Computed values

Calculations on a Si-for-As substitution adjacent to a Si-for-Ga substitution in zinc-blende GaAs (F-43m) (charge 0, atom: As with 1 Si at 2.40 Å and 3 Ga at 2.48 to 2.49 Å, 2.4 Å from the defect) with PBEsol ΔSCF on r²SCAN geometries (remark: such values missed their lab check; one k-point can split like atoms by about 0.3 eV) yield a binding-energy shift of the As 3d photoemission peak from its position in the defect-free material of 0.27 eV.